{"formula": "gaseous SiH3(NH2)", "case": "name: aminosilane", "xc": "binary-encounter-Bethe (BEB) theory on Hartree-Fock orbitals with an ωB97M-V threshold", "remark": "not checked against measurements", "electron-impact ionization rate coefficient (Maxwellian electrons, kT = 2 eV) [m³/s]": 1.5e-16, "electron-impact ionization rate coefficient (Maxwellian electrons, kT = 3 eV) [m³/s]": 1.3e-15, "electron-impact ionization rate coefficient (Maxwellian electrons, kT = 5 eV) [m³/s]": 9.1e-15, "electron-impact ionization rate coefficient (Maxwellian electrons, kT = 10 eV) [m³/s]": 4.8e-14}
{"formula": "gas-phase abstraction from IrF6 by CH3 to form IrF5 and CH3F", "xc": "PW6B95-D3(BJ)//ωB97X-D3(BJ)", "remark": "the same calculation in ωB97M-V missed its lab check on transition metals' reaction enthalpies; a ground state's spin is unsure; strong spin-orbit coupling is left out", "reaction enthalpy at 298 K [kJ/mol]": -147.5}
{"formula": "B substituting for Si at the metastable form of the coincidence interface of C54 TiSi2(001) with N-terminated wurtzite AlN(000-1)", "case": "substituting on the most open Si site, one solute atom per 0.79 nm², matched at 4:9 surface cells, rotated by 0.1°, AlN strained by 2.5% and 1.9%, with a the shortest axis and c the longest", "xc": "r²SCAN", "remark": "not checked against measurements; an idealized interface, with no sites tried inside the AlN; the clean interface may be only metastable; the solute relaxes over 1 Å off that site", "segregation energy from a substitutional site in bulk TiSi2 (negative if bound) [eV]": -1.08}
{"formula": "InGaZnO4", "sg": "P2/m", "case": "interstitial F next to interstitial H, Ga and Zn ordered in rows, charge +1, spin 1/2, about C1 symmetry, nucleus: Ga with 4 O at 1.81 to 1.86 Å, 2.6 Å from the atom with the most spin", "xc": "r2SCAN on HSE06 geometries", "remark": "a lower, rearranged state exists; the isotropic part lacks core polarization; in a test radical the isotropic part was over 25% off the all-electron value", "isotropic ⁶⁹Ga hyperfine coupling a [MHz]": -42.6, "axial ⁶⁹Ga hyperfine coupling b (A∥ = a + 2b) [MHz]": -0.29}
{"formula": "reaction cyclo[C(CH2CH3)CH2CH2CHCH]* → EtCpH* + H* on Ru(10-15)", "case": "EtCpH: 1-ethylcyclopentadiene", "xc": "r2SCAN+rVV10//rev-vdW-DF2", "remark": "not checked against measurements", "reaction energy (each species adsorbed separately) [eV]": -0.56}
{"formula": "amorphous InZnO_x (In/Zn = 1/2)", "case": "Zn atom (neighbours O at 1.86 and 1.89 Å; nearest metal Zn at 2.65 Å; 2.22 Å from the defect) with the most spin in its sphere at an O vacancy holding one H (charge 0; as H on metal; the missing O was bonded to 1 In and 3 Zn; nearest metals Zn at 2.0 Å, Zn at 2.2 Å, Zn at 2.3 Å, In at 2.4 Å and Zn at 2.7 Å)", "xc": "LAK on r2SCAN geometries", "remark": "a learned potential made the glass; it may ionize in a larger cell; this form is never the stable one in HSE06", "net s spin on the atom (in its PAW sphere) [electrons]": 0.066, "net p spin on the atom (in its PAW sphere) [electrons]": 0.064, "net d spin on the atom (in its PAW sphere) [electrons]": 0.016}
{"formula": "amorphous MgSiO3", "case": "one H2 molecule", "xc": "transition-state theory on rev-vdW-DF2 on r2SCAN+rVV10 geometries", "remark": "not checked against measurements; a learned potential made the glass; uncertain by an order of magnitude or more; a real film may be far more permeable; in some cells counted from a lower form of the glass, or a lower path may be missing", "log10 of the permeability in mol/(m s Pa) (dilute gas, 25 °C, median over 5 cells)": -38.9, "log10 of the permeability in mol/(m s Pa) (dilute gas, 200 °C, median over 5 cells)": -29.6, "log10 of the permeability in mol/(m s Pa) (dilute gas, 400 °C, median over 5 cells)": -24.9, "log10 of the permeability in mol/(m s Pa) (dilute gas, 900 °C, median over 5 cells)": -20.0}
{"formula": "a free-standing (001) film of 4 cation layers cut from tetragonal (P42/nmc) Hf0.5Zr0.5O2", "case": "indexed on a 3.6 × 3.6 × 5.2 Å cell, Hf and Zr in alternate planes, with 2 H2O taken up on each face per 26 Å² cell", "xc": "r2SCAN+rVV10", "remark": "not checked against measurements; it may have no barrier to the lower form; sensitive to the arrangement of H; only metastable", "magnitude of the difference between its faces' vacuum levels [eV]": 0.57, "change in ionisation energy from the bare film (from the bulk band edge, mean of both faces) [eV]": -2.34}
{"formula": "one O atom on free-standing monolayer h-BN with a single N vacancy", "case": "the relaxed defect's two sides differ, and one is called the upper", "xc": "HSE06-D3(BJ) on r2SCAN+rVV10 geometries", "remark": "r2SCAN+rVV10 missed the one such barrier measured; partly strain, at r2SCAN+rVV10's lattice constant", "energy relative to the free atom (at the transition state for passing through) [eV]": -8.96, "energy relative to ½ O2 (at the transition state for passing through) [eV]": -6.28, "energy relative to an adatom on the pristine sheet (at the transition state for passing through) [eV]": -7.56}
{"formula": "first transition state in the aqueous oxidation of the Si-Si bond of Si(OH)3-SiH3 (a cluster model of silicon) by HO2⁻", "case": "2 further explicit waters, etchant at 1 mol/L, multistep oxidation; at this point: Si-O forms", "xc": "ωB97M-V/SMD//B3LYP-D4", "Si-Si Wiberg bond order (bond to the leaving group)": 0.87, "intrinsic atomic orbital charge on the central Si [e]": 1.53, "intrinsic atomic orbital charge on the leaving Si [e]": 0.25, "Si-O Wiberg bond order (forming bond)": 0.28}
{"formula": "a Si dangling bond (backed by two N and one O) near the interface of Si4O5N2 on Si(001)", "case": "4.1 Å into the amorphous Si4O5N2 from interface 1, total charge 0, reaction: Si• + HCl → Si-Cl + H", "xc": "HISS", "remark": "one path at one site in one model; the released atom ends up bonded, not free; not checked against measurements", "forward barrier [eV]": 0.09}
{"formula": "F + F system (two neutral atoms in free space)", "case": "putative electronic ground state", "xc": "scalar-relativistic r2SCAN", "highest occupied orbital energy (0.07 Å apart) [eV]": -9.78, "highest occupied orbital energy (0.1 Å apart) [eV]": -9.44, "highest occupied orbital energy (0.125 Å apart) [eV]": -9.33, "highest occupied orbital energy (0.15 Å apart) [eV]": -9.26, "highest occupied orbital energy (0.2 Å apart) [eV]": -7.55, "highest occupied orbital energy (0.25 Å apart) [eV]": -5.73}
{"formula": "gas-phase dissociation 1-C4F8⁺ → CF3CF2CFCF⁺ (rearranged) + F", "case": "parent molecule: octafluoro-1-butene", "xc": "ωB97M-V//ωB97X-D3(BJ)", "remark": "not checked against measurements", "dissociation energy at 0 K [eV]": 2.67}
{"formula": "SiHCH3* dissociation to CH3* + SiH* on Si-terminated MoSi2(112) (tetragonal phase)", "xc": "RPBE//rev-vdW-DF2", "activation barrier from the adsorbed reactant [eV]": 1.08}
{"formula": "wurtzite Al0.75Sc0.25N with substitutional Be on 18.8% of cations, charge-compensated by N vacancies on 6.25% of the N sublattice", "case": "zero stress, one Al27Sc12Be9N45 special quasirandom structure (SQS), single-domain", "xc": "HSE", "remark": "not checked against measurements", "piezoelectric constant e33 [C/m²]": 2.56, "piezoelectric constant e31 [C/m²]": -0.60, "piezoelectric constant e15 [C/m²]": -0.10, "piezoelectric constant e31,f of a clamped film [C/m²]": -2.34}
{"formula": "cubic GaSb", "sg": "#216", "case": "Sb-site Sn at the (111) ISF, charge state -1", "xc": "HSE06 on r2SCAN geometries", "remark": "not checked against measurements", "segregation energy (on the site nearest the fault plane, negative if bound, from the side of the polar fault on which the guest's energy is lower) [eV]": 0.028, "segregation energy (on the lowest site near the fault, negative if bound, from the side of the polar fault on which the guest's energy is lower) [eV]": 0.008}
{"formula": "the reaction Si3H8* + F* → SiH3SiH2SiH2* + HF* on Si-terminated NbSi2(10-12)", "xc": "harmonic transition-state theory on optB88-vdW//rev-vdW-DF2", "remark": "the same calculation in rev-vdW-DF2 missed its lab check on barriers; a lower path, on which other bonds change too, may exist; only an estimate, as no saddle converged", "log10 of the forward rate constant in s⁻¹ (200 °C, per site at unit coverages)": -4.4, "log10 of the forward rate constant in s⁻¹ (300 °C, per site at unit coverages)": -1.3, "log10 of the forward rate constant in s⁻¹ (400 °C, per site at unit coverages)": 0.9, "log10 of the backward rate constant in s⁻¹ (300 °C, per site at unit coverages)": 3.3}
{"formula": "organosilicate glass (SiCOH) with one methyl group to each Si (modelled as Si22C22O33H66)", "case": "reaction Si-O + HBr → Si-Br + H-O of one molecule with one Si-O bond, at one 1.64 Å bond picked for a low transition state, with the attacked Si bonded to O at 1.62, O at 1.64, O at 1.65 and C at 1.84 Å, and the leaving O to 2 Si at an angle of 127° to the bond", "xc": "rev-vdW-DF2 on r2SCAN+rVV10 geometries", "remark": "barely checked against measurements; the glass is a bond-switching model; probably about 0.2 eV too low, to judge by coupled cluster on molecules", "transition-state energy (relative to the free gas and the empty glass) [eV]": 0.69, "activation barrier (from the molecule's lowest state beside the bond) [eV]": 1.19}
{"formula": "P42/nmc tetragonal Hf0.5Zr0.5O2, Sc on 6.25% of cation sites, compensating O vacancies on 1.56% of O sites", "case": "+2% biaxial strain relative to the polar phase's (111) plane, lowest-energy orientation for this phase, one Hf15Zr15Sc2O63 SQS cell", "xc": "r2SCAN+rVV10", "remark": "this method missed its lab check; the tetragonal cell is distorted, and is tetragonal only on average", "energy relative to the polar Pca21 film [meV per formula unit]": 16.7}
{"formula": "the gas-phase dissociative ionization e⁻ + ZnEt(NEtMe) → ZnEt⁺ + NEtMe + 2 e⁻", "xc": "ωB97M-V//ωB97X-D3(BJ)", "remark": "not checked against measurements", "thermochemical threshold energy at 0 K [eV]": 9.92}
{"formula": "H at the Ta-terminated Cu(111)/B1-TaN(111) coincidence interface", "case": "solute coverage 1 atom per 0.72 nm², 13:9 coincidence cell, 13.9° rotation, TaN strained -2.3% and -2.3%", "xc": "r²SCAN", "remark": "this method missed its lab check; an idealized interface, with no sites tried inside the TaN; the partner has distorted; the conductor would break within itself first", "Rice-Wang change in the work of separation per solute atom (negative if embrittling) (solute on the TaN fracture surface) [eV]": -1.21, "change in the work of separation per area (solute on the TaN fracture surface) [J/m²]": -0.27}
{"formula": "adsorbed Al atom on fcc-Al(111)", "case": "bulk-truncated surface", "xc": "RPBE + transition-state theory with r2SCAN vibrations", "remark": "the same calculation in r2SCAN missed its lab check; the barrier is too low for transition-state theory", "log10 of the defect's own diffusion coefficient in cm²/s at 300 °C": -3.2, "log10 of the surface mass-transport diffusivity δD in cm³/s at 100 °C": -21.5, "log10 of the surface mass-transport diffusivity δD in cm³/s at 300 °C": -17.4, "log10 of the surface mass-transport diffusivity δD in cm³/s at 400 °C": -16.3}
{"formula": "0.5 ML O(3-fold hollow)/Mo(110)-(2×1)", "case": "C atom (bonded to 2 H, C and Zn) of intact adsorbed ZnEt2, surface coverage 0.89 nm⁻²", "xc": "RPBE ΔSCF on r2SCAN+rVV10 geometries", "remark": "its lab check passed, but had no case like this; at best metastable, as a reacted form is lower", "core-level C 1s binding energy (from the Fermi level, calibrated to one measured line) [eV]": 283.09}
{"formula": "Ir(111), with a quarter layer of O in fcc hollows (2×2)", "case": "C atom (in C14H17Ru; bonded to 3 C and Ru; one of 2 alike) of the adsorbed product of the step Ru(EtCp)2 → C14H17Ru* + H* (Ru(EtCp)2 dissociates at a C-H bond of an ethyl's CH3), coverage 0.98 per nm²", "xc": "RPBE ΔSCF on r2SCAN+rVV10 geometries", "remark": "not checked against measurements; the product may have lower forms", "core-level C 1s binding-energy shift (relative to C bonded to 3 C and Ru in gaseous Ru(EtCp)2, after adding the adsorbate-free surface's work function) [eV]": -0.33}